Simulation summary

crystal	space group	case	functional	smallest silicon–carbon separation at maximum stress between atoms that were neighbours at zero strain [angstrom]	d_max(Si–C) at peak stress over pairs that are neighbors at zero strain [angstrom]
SiC	P6_3mc	polytype 4H, tensile axis [0001], other σij = 0	DFT (r2SCAN)	1.89	2.24